At the vdW-DF2 level, Au2CuZrTe4 (I-42m) (remark: doubtful: it includes the strain energy of another functional's geometry) shows a formation energy of -0.1 eV atom⁻¹. At the MACE-MPA-0 (machine-learned potential) level, rhombohedral NaCdCl3 (R-3) shows a formation energy of -1.5 eV atom⁻¹. At the hybrid DFT (HSE06) level, Cd6S5Se (P31m) (remark: doubtful: it includes the strain energy of another functional's geometry) shows a formation energy of -0.7 eV atom⁻¹. According to mBEEF, trigonal CoCu2 (P-3m1) has a formation energy of 0.1 eV atom⁻¹. At the DFT (LDA) level, SnSiO4 (F-43m) (remark: doubtful: it includes the strain energy of another functional's geometry) shows a formation energy of -2.3 eV atom⁻¹. According to DFT-PBEsol, HfZr2S6 (P-3m1) has a formation energy of -1.4 eV atom⁻¹. At the DFT-PBEsol level, LiGaGeSe4 (I-4) shows a formation energy of -0.6 eV atom⁻¹. At the PBEsol+D3(BJ) level, Li2BaGeO4 (I-42m) shows a formation energy of -2.4 eV atom⁻¹. According to PET-OMAD-S (machine-learned potential), Na4Al4As3P (P1) has a formation energy of -0.4 eV atom⁻¹. According to SCAN+rVV10, tetragonal Ir4ZnGa3 (P4/mmm) (remark: doubtful: it includes the strain energy of another functional's geometry) has a formation energy of -0.4 eV atom⁻¹. According to DFT (LDA), hexagonal NbSn2 (P6422) (remark: doubtful: it includes the strain energy of another functional's geometry) has a formation energy of -0.2 eV atom⁻¹. At the BLYP level, tetragonal Pd8Al (I4/mmm) (remark: doubtful: it includes the strain energy of another functional's geometry) shows a formation energy of -0.2 eV atom⁻¹.